1. theta-Al2O3, aluminum vacancy adjacent to hafnium replacing aluminum, defect charge -1, electron spin 1/2, sites Al (CN 4, ⟨Al–O⟩ = 1.77 Å) and Al (CN 6, ⟨Al–O⟩ = 1.93 Å), point symmetry close to Cs: r²SCAN on HSE06 geometries spin population summed over all Al atoms -0.01 electrons, spin population summed over all Hf atoms 0.00 electrons, spin population summed over all O atoms 1.01 electrons
2. wurtzite AlN (space group P63mc), Hg on Al's site, charge 0, spin 1/2, about C3v symmetry: PBEsol on HSE06 geometries spin population summed over all Al atoms 0.03 electrons, spin population summed over all Hg atoms 0.11 electrons, spin population summed over all N atoms 0.86 electrons